DFT results

At the r²SCAN level, Ti4NbS8 in R-3m (remark: metallic, and in good metals electrons carry most of the heat) shows a bulk modulus divided by modulus of rigidity of 1.51, a speed of longitudinal sound waves of 6.50 km/s, a vt of 3.86 km/s, an average acoustic velocity of 4.27 km/s, a T_Debye of 484 K and a minimum lattice contribution to the thermal conductivity of 1.1 W m⁻¹ K⁻¹.
At the r²SCAN level, AuPdBaGe2 in P4/nmm, tetragonal shows a real relative permittivity (n² − k²) at 633 nm of -7.6 and an ε″(633 nm) of 14.
According to r2SCAN+rVV10, AgH4Te in C2/m has an average volume per atom of 16 Å³ per atom.
At the r2SCAN+U level, Fr2VOF4·H2O in C2/c shows an E_f of -2.5 eV atom⁻¹.